crystal & space group & theory & mean distance from the Pb site to its 4 nearest neighbours [Å] \\
\hline
Pb$_{3}$ZnO$_{4}$ & #8 & rev-vdW-DF2 & 2.326 \\
PbSi2N4 & P21/m & PBEsol & 2.111 \\
Pb$_{5}$ZnS$_{5}$Se & #3 & PBEsol & 2.893 \\
Pb$_{3}$HgS$_{2}$Se$_{2}$ & #8 & r2SCAN & 2.902 \\
Pb$_{2}$ZnO$_{3}$ & #12 & r2SCAN & 2.334 \\